DFT results

## monoclinic zirconium oxide, Al$_\text{Zr}$–Y$_\text{Zr}$ center, charge -1, spin 1/2, about C1 symmetry, nucleus: Zr with 7 O at 2.08 to 2.22 Å, 3.2 Å from the atom with the most spin
PBEsol on HSE06 geometries results
remark: this charge is never the stable one
⁹¹Zr quadrupole coupling constant C$_{Q}$: -22.1 MHz
integrated spin magnetization in the atom's Voronoi volume: -0.004 electrons

## ordered Hf$_{0.5}$Zr$_{0.5}$O$_{2}$ (Pc, No. 7), Al$_\text{Hf}$–C$_\text{O}$ center, polar orthorhombic phase, Hf and Zr in alternate (001) planes, charge 0, spin 1/2, on the O site with 2 Hf and 1 Zr at a mean 2.11 Å, about C1 symmetry, nucleus: Zr with 7 O at 2.09 to 2.26 Å, 3.15 Å from the atom with the most spin
PBEsol on HSE06 geometries results
⁹¹Zr quadrupole coupling constant C$_{Q}$: -37.7 MHz
integrated spin magnetization in the atom's Voronoi volume: 0.012 electrons